Formula	Symmetry	Theory	Result
CuZrHfSi4	Cmcm, no. 63	r2SCAN	magnetization M 0.00 μB per atom
Bi3SbO7	P-1, no. 2	HSE06	electron Fermi-surface complexity factor calculated with the HSE06 hybrid functional 2; HSE06 electron effective mass along the lightest direction 0.76 mₑ; m_e* (HSE06, heaviest direction) 1.82 mₑ; smallest HSE06-calculated vertical energy difference between the electron band and the next band near the CB edge 0.19 eV; assured HSE06 conduction-band complexity factor 2; assured HSE06 electron DOS effective mass 1.58 mₑ
VLi2SiO5	P4/nmm, no. 129	r2SCAN+U	ΔG_OH* 0.06 eV; overpotential for the oxygen evolution reaction (OER) 1.04 V; ΔG(OH* → O*) 1.04 eV
BaZnC2O6	R-3, no. 148	r2SCAN	average volume per atom 12.4 Å³/atom